{"formula": "cubic TaCa₆SO₇", "sg": "F-43m", "xc": "PBEsol", "average volume per atom [Å³ per atom]": 15.3}
{"formula": "tetragonal Ru₈Ge (ruthenium germanide)", "sg": "I4/mmm", "xc": "AM05", "density of states within about 0.2 eV of the Fermi energy [states/eV per atom]": 0.887}
{"formula": "KMnCl3", "sg": "Pm-3m", "case": "-1% biaxial strain in the (111) plane", "xc": "PBEsol", "highest spin moment of any atom [μB]": 4.147, "strain energy E_s [meV per atom]": 1.405, "average in-plane stress (tensile positive) [GPa]": -0.649, "lab value": "unstrained KMnCl3 (α, Pnma): ordered moment 4.6 μB (for Mn)"}
{"formula": "CS2", "sg": "Cmce", "case": "at 1.5 GPa", "xc": "r²SCAN+D3(BJ)", "remark": "doubtful", "m_h* (harmonic average over directions) [m₀]": 0.907}